crystal  space group  functional  result
Mo3W3Ge2Si10  #99  r2SCAN meta-GGA  volumetric mass density 8.04 g/cm³; energy above the lowest-energy combination of other phases 44 meV per atom; cohesive energy (E_coh) 5.58 eV/atom; electronic density of states at the Fermi level N(E_F) 0.11 per eV per atom
Ba8AuTa15O24(PO4)16  R3  r2SCAN meta-GGA  volumetric mass density 5.59 g/cm³; energy above the lowest-energy combination of other phases 16 meV per atom; cohesive energy (E_coh) 6.33 eV/atom
Y7GeSi8O27N  #1  PBE0  volumetric mass density 4.11 g/cm³; energy above the lowest-energy combination of other phases 68 meV per atom
Na5WSbSe2S6  P2  r2SCAN meta-GGA  volumetric mass density 3.28 g/cm³; energy above the lowest-energy combination of other phases 8 meV per atom; cohesive energy (E_coh) 3.52 eV/atom